Calculated properties

[PET-OMat-S (machine-learned potential)] Nb3S3TeSe2, sheet (remark: doubtful: the cell and its end members may not have kept one structure): mixing enthalpy ΔH_mix with respect to NbSSe and NbSTe in the same 2D structure = 0.409 meV/atom
[GGA-PBEsol] Nb2S2TeSe, two-dimensional (2D) nanosheet: mixing enthalpy ΔH_mix with respect to NbSSe and NbSTe in the same 2D structure = 5.117 meV/atom